Calculated properties

RuPdAl2 [P4/mmm], (110) surface by r²SCAN => specific surface energy 2.01 J m⁻²
La₃Te₂S [P-3m1], (11-20) surface plane by r²SCAN => Ead (intact H₂, r2SCAN) -0.25 eV
La₃MgO [Pm-3m], (110) surface plane by r²SCAN => workfunction 2.71 eV
Na₈Tl₇Ni₈ScF₄₈ [P312] by HSE => mass per unit volume 4.94 g/cm³, decomposition energy (negative if stable) 15 meV atom⁻¹
Mg₇GeSb₈F₄₀ [P1], (110) surface plane by r²SCAN => specific surface energy 0.35 J m⁻²
weberite-type Ba₂U₂O₇ by r²SCAN (remark: the magnetic order is undecided) => maximum local magnetic moment 0.89 Bohr magnetons, saturation magnetic polarisation Js 0.00 T, ferromagnetic stabilization energy relative to the lowest competing magnetic order -3 meV per magnetic atom
NaInTe₂ [I4/mcm] by r²SCAN => E_form of the lowest-energy stoichiometric antisite pair 1.85 eV
LaGaTe2 [Cmcm], (111) surface by r2SCAN+rVV10 => specific surface energy 0.60 J m⁻²
PdZn₄ [I4/m] by r²SCAN => net spin moment 0.00 μB per atom
MgHgSe₂ [P-4m2] by r2SCAN+rVV10, without spin-orbit coupling, over all directions => effective mass of electrons 0.13 mₑ
SrSiO₃ [P-1] by an estimate of Ce³⁺'s light (r2SCAN+U ΔSCF and a learned potential's force constants, scaled to measurement) => estimated Ce³⁺ 5d→4f emission energy 3.46 eV
OsCu₇₂Si₂₃ [P-6m2] by r²SCAN => average volume per atom 11.7 Å³ per atom
SrHg₂O₂Cl₂ [P2₁/c] by r²SCAN => theoretical direct gap Eg^dir 2.22 eV
BaW₃₁ [Fm-3m] by GGA-PBEsol => K0 298 GPa
NaGaO2 [Pbca], interstitial Al by r²SCAN => voltage for inserting one aluminum atom -0.71 V, relaxation volume of one Al interstitial 24.3 Å^3, net cell magnetic moment change ΔM for one added Al atom 0.00 Bohr magnetons
Ta₃Zn₂N [P4₁32] by r²SCAN => net spin moment 0.00 μB per atom
Li₂C₂O₄ [P2₁/c], (110) surface plane by r²SCAN => specific surface energy 0.33 J m⁻²
Ca₄IrO₆ [R-3c] by r²SCAN => shear elastic modulus 47 GPa, Young's modulus 125 GPa
NaZnAs [P4/nmm] by HSE => theoretical band gap Eg 1.24 eV
Cu₂MgGeTe₄ [I-42m] by HSE => theoretical direct gap Eg^dir 0.95 eV
tetradymite Bi₂Te₂S by r²SCAN => r2SCAN high-frequency relative permittivity 17.08
Y5MgAl3 [P63/mcm] by r²SCAN => E_form of the lowest-energy stoichiometric antisite pair 0.44 eV
Dy₃Cd₅ [Cmmm] by r²SCAN (remark: 4f levels left out) => theoretical band gap Eg 0.00 eV
Cd₂ZnTe₃ [Cc] by HSE => theoretical band gap Eg 1.70 eV
rock-salt CaO [Fm-3m] by r2SCAN for the defects, against the other code's G0W0 band edges => p-type Fermi-level pinning energy relative to the G₀W₀ valence band maximum 0.57 eV, n-type doping limit below the G0W0 CBM 0.20 eV
Lu₃Pd₄ [R-3] by r2SCAN+rVV10 => average volume per atom 19.0 Å³ per atom
Ca2V2O7 [P-1] by r²SCAN => ε_STH − ε_VBM 2.23 eV, self-trapping energy EST of a hole 0.707 eV
wurtzite-derived BeSiN₂ by QSGW => theoretical band gap Eg 8.31 eV
Ti6AuZn [Pm-3] by r2SCAN+rVV10 => net spin moment 0.00 μB per atom
NdHfSbO₆ [P312] by HSE06 with spin-orbit coupling where it matters, over all directions (remark: without spin-orbit coupling) => effective mass of electrons 0.49 mₑ
Sc₄CN [C2/m], (201) surface plane by r²SCAN => specific surface energy 1.46 J m⁻²
Rh₃Bi₂S₂ [C2/m] by r2SCAN+rVV10 => mass per unit volume 9.58 g/cm³, decomposition energy (negative if stable) 23 meV atom⁻¹, cohesive energy per atom 4.53 eV/atom, total DOS at the Fermi energy 0.42 per eV per atom